Simulation summary

WRh₈ intermetallic, thin film exposing the (110) face, ~11 Å thick ({100} of the parent cubic lattice), outermost Rh replaced by Pd
functional: PBEsol
vacuum work function: 4.84 eV

yttrium palladium silicide (YPd₂Si₂), thin film exposing the (100) face, t ≈ 8 Å, outermost Pd atoms replaced with Au
functional: PBEsol
vacuum work function: 4.49 eV

AgCu9 (P4/mmm), (110) surface, 7.3 Å film
functional: r²SCAN+D3(BJ)-ATM
vacuum work function: 4.57 eV

Pt5In, (010) film, about 8 Å thick ({110} on the underlying cubic axes), with Au for the outermost Pt
functional: PBEsol
vacuum work function: 5.14 eV